Calculated properties

We ran r²SCAN on β-dirubidium carbonate and found that its theoretical Eg^dir is 3.90 eV.

We ran HSE06 on F15FeZr3 in R-3c and found that its theoretical band gap is 5.5 eV.

When B2IrTa2 in Immm is calculated with r²SCAN, the B NQCC (absolute value) is 0.336 MHz and the highest-frequency B NQR line is 0.170 MHz.

We ran r2SCAN+U on Cl8CsInPu2 in P2/m and found that its energy above hull (E_hull) is 73 meV atom⁻¹ and its crystallographic density Dx is 3.91 g/cc.